Computed values

Within LAK on r2SCAN geometries, an In atom (neighbours O at 2.08, 2.12, 2.15, 2.22 and 2.31 Å; H at 1.91 Å; nearest metal Zn at 3.12 Å; 1.91 Å from the defect) at an O vacancy holding two H (charge +2; as one H on metal and a hydroxyl; the missing O was bonded to 4 In; nearest metals In at 2.3 Å, In at 2.3 Å, In at 2.3 Å, In at 2.6 Å and Ga at 3.6 Å) in amorphous InGaZnO4 of low density (5.53 g/cm³) (remark: such values missed their lab check, which had only other elements; a learned potential made the glass) is found to have a ¹¹⁵In nuclear quadrupole coupling constant (C_Q) of -178 MHz and a quadrupolar asymmetry parameter ηQ of 0.53.